With HSE12s, we obtain for MgY2S3 (P-3m1) (remark: doubtful) an electronic density of states near the Fermi level (within about 0.4 eV) of 0.217 states/eV per atom. With GW (G₀W₀@HSE06), we obtain for a Sb atom occupying a P lattice site (Sb_P) (site 3 of 5) in Al5GaP5As (Pm) (site fraction 1/10) a computed widest gap in the density of states around EF of 1.911 eV and a computed energy separation between the highest filled and lowest empty states of 1.911 eV.